Simulation summary

Within r2SCAN+U+rVV10, KCaCrCl₆ [P-31c] is found to have a mean Cr spin magnetic moment including the spin polarization it induces of 3 μ_B.